Computed values

With DFT-HSE06, we obtain for BaIrGeO6 in No. 149 (remark: not the ground state; doubtful) a theoretical band gap of 1.06 eV.

Calculations on Li2Mg2InGaO6 in No. 5 with LAK yield a theoretical band gap of 4.12 eV.